DFT results

- zinc-blende GaP [F-43m], vacancy of P next to interstitial H, charge -1, spin 1/2, about Cs symmetry, nucleus: P with 4 Ga at 2.35 to 2.39 Å, 2.39 Å from the atom with the most spin, mean of 2 alike: HSE06 (remark: the isotropic part lacks core polarization) A_iso(³¹P) 103 MHz, dipolar ³¹P hyperfine coupling T (A∥ = A_iso + 2T) 14.1 MHz
- zinc-blende InP [F-43m], C on P's site next to P on In's site, charge 0, spin 1/2, about Cs symmetry, nucleus: P with 1 P at 2.37 Å and 3 In at 2.60 to 2.67 Å, 3.8 Å from the atom with the most spin, mean of 2 alike: DD-PBE0 on HSE06 geometries (remark: the isotropic part lacks core polarization) A_iso(³¹P) 184 MHz, dipolar ³¹P hyperfine coupling T (A∥ = A_iso + 2T) 20.2 MHz
- 4H-SiC [P63mc], Be on Si's site next to P on C's site, 4H polytype, charge 0, spin 1/2, on the hexagonal site of Si and the quasi-cubic site of C, about C1 symmetry, nucleus: P with 1 Be at 2.12 Å and 3 Si at 2.16 to 2.17 Å, part of the defect and with the most spin: r2SCAN on HSE06 geometries (remark: the isotropic part lacks core polarization) A_iso(³¹P) 400 MHz, dipolar ³¹P hyperfine coupling T (A∥ = A_iso + 2T) 94.5 MHz